{"compound": "Ge(SiH3)2F-H + HO2⁻ reaction (Ge-H oxidation in water, cluster model of SiGe)", "system": "3 further explicit waters, etchant at 1 mol/L, multistep oxidation", "method": "PBE0-D3(BJ)/SMD//B3LYP-D4", "remark": "this method missed its lab check; ωB97M-V's barriers for Ge and SiGe are far above those from measured etch rates", "Gibbs free energy barrier at 25 °C (largest rise from the reactants or any preceding minimum) [kJ/mol]": 98.9, "base-10 logarithm of the per-bond Eyring rate in s⁻¹ at 25 °C and an etchant concentration of 1 mol L⁻¹": -4.5}
{"compound": "cleavage of the Zr–O bond by H3PO4 in water for the ZrF3-OZr(OH)3 cluster model of ZrO2", "system": "3 further explicit waters, etchant at 1 mol/L, a second alternative to the lowest path found, a path on which the metal first binds the new group", "method": "PBE0-D3(BJ)/SMD//B3LYP-D4", "remark": "this method missed its lab check; the metal has fewer neighbors than in many solids, so may react far more easily than its film; the metal may hold too few waters; ωB97M-V's barriers on metals are below measured ones; forms with a further bridge, which can be much lower, were left out", "Gibbs free energy barrier at 25 °C (largest rise from the reactants or any preceding minimum) [kJ/mol]": 59.4}
{"compound": "the aqueous cleavage of the Ge-O bond of Ge(OH)2F-OSiH3 (a cluster model of SiGe's oxide) by HF2⁻", "system": "3 further explicit waters, etchant at 1 mol/L, an alternative to the lowest path found, associative path", "method": "r²SCAN-D4/SMD//B3LYP-D4", "remark": "this method missed its lab check", "Gibbs free energy barrier at 25 °C (largest rise from the reactants or any preceding minimum) [kJ/mol]": 31.3}
{"compound": "aqueous-phase oxidation of GeH(SiH3)(OH)-SiH3 (a cluster representing SiGe) at the Ge-Si bond by the HO2⁻ ion", "system": "3 further explicit waters, etchant at 1 mol/L, multistep oxidation", "method": "LC-ωPBE-D3(BJ)/SMD//B3LYP-D4", "remark": "this method missed its lab check; ωB97M-V's barriers for Ge and SiGe are far above those from measured etch rates", "Gibbs free energy barrier at 25 °C (largest rise from the reactants or any preceding minimum) [kJ/mol]": 67.5, "base-10 logarithm of the per-bond Eyring rate in s⁻¹ at 25 °C and an etchant concentration of 1 mol L⁻¹": 1.0}
{"compound": "reaction in water of the HF2⁻ anion with the silicon nitride model compound Si(OH)F2-NHSiH3 to break the Si–N bond", "system": "3 further explicit waters, etchant at 1 mol/L, associative path", "method": "DLPNO-CCSD(T)/CBS//B3LYP-D4 plus ωB97M-V/SMD solvation", "remark": "this method missed its lab check; ωB97M-V's Si-N barriers are far below those from measured etch rates", "Gibbs free energy barrier at 25 °C (largest rise from the reactants or any preceding minimum) [kJ/mol]": 25.6, "base-10 logarithm of the per-bond Eyring rate in s⁻¹ at 25 °C and an etchant concentration of 1 mol L⁻¹": 8.3}
{"compound": "the aqueous cleavage of the Si-N bond of Si(NHSiH3)(NH2)2-NHSiH3 (a cluster model of silicon nitride) by HF with H3O⁺", "system": "3 further explicit waters, etchant at 1 mol/L, its parts already together, associative path", "method": "ωB97M-V/SMD//B3LYP-D4", "remark": "this method missed its lab check; probably overstates the barrier, as another protonated group would leave first; ωB97M-V's Si-N barriers are far below those from measured etch rates", "Gibbs free energy barrier at 25 °C (largest rise from the reactants or any preceding minimum) [kJ/mol]": 54.4, "log10 of the pseudo-first-order Eyring rate constant per bond in s⁻¹ at 25 °C and 1 mol/L preassociated etchant": 3.3}
{"compound": "the aqueous cleavage of the Sn-O bond of Sn(OH)3-OSn(OH)2CH3 (a cluster model of a tin-oxo resist) by H3PO4", "system": "3 further explicit waters, etchant at 1 mol/L, a path on which the metal first binds the new group", "method": "LC-ωPBE-D3(BJ)/SMD//B3LYP-D4", "remark": "this method missed its lab check; rough, as its top isn't a saddle; the metal has fewer neighbors than in many solids, so may react far more easily than its film; the metal may hold too few waters; ωB97M-V's barriers on metals are below measured ones; forms with a further bridge, which can be much lower, were left out", "Gibbs free energy barrier at 25 °C (largest rise from the reactants or any preceding minimum) [kJ/mol]": 50.7, "base-10 logarithm of the per-bond Eyring rate in s⁻¹ at 25 °C and an etchant concentration of 1 mol L⁻¹": 3.9}
{"compound": "aqueous-phase Si–N bond cleavage by H2O in the silicon nitride model cluster Si(NH2)3-N(SiH3)2", "system": "3 further explicit waters, in pure water, associative path", "method": "DLPNO-CCSD(T)/CBS//B3LYP-D4 plus ωB97M-V/SMD solvation", "remark": "this method missed its lab check; probably overstates the barrier, as another protonated group would leave first; ωB97M-V's Si-N barriers are far below those from measured etch rates", "Gibbs free energy of activation ΔG‡ at 25 °C for the greatest climb from the reactants or any previously reached minimum (whether or not on the path) [kJ/mol]": 100.0, "log10 of the Eyring rate constant per bond (s⁻¹) in pure water at 25 °C": -4.7}